Task: estimate the r2SCAN meta-GGA result for NiAs-type PtSn in P63/mmc (-0.5% uniaxial strain along [0001]).
Answer: computed energy band gap 0.0 eV
When unstrained PtSn (B8_1, P63/mmc) is measured, the band gap is 0 eV (a metal, no gap).

Task: estimate the HSE06@PBE result for Y2CdZrO6 in P21/c (+1.5% uniaxial strain along [100]).
Answer: computed energy band gap 3.4 eV

Task: estimate the DFT (PBEsol) result for InSc3O6 in R3 (-1% biaxial strain in the (0001) plane).
Answer: computed energy band gap 3.9 eV

Task: estimate the r2SCAN0 result for MgCo2O4 in Pmmn.
Answer: computed energy band gap 5.1 eV

Q: What does rev-vdW-DF2 give for ordered Ta0.5Nb0.5P in Imm2 (ordered Imm2 structure with 33% unlike-atom pairs)?
A: The computed energy band gap is 0.0 eV.

Task: estimate the DFT-LDA result for wurtzite CdS in P63mc (under biaxial strain of +1.2% in the (0001) plane).
Answer: computed energy band gap 1.0 eV
Experiment gives unstrained CdS (P63mc) a band gap of 2.42 eV (bulk).

Task: estimate the WC result for Mg2CrWO8 in Amm2.
Answer: computed energy band gap 2.6 eV

Q: What does r2SCAN meta-GGA give for CoAg2Al in P3m1 (ferromagnetic configuration)?
A: The computed energy band gap is 0.0 eV.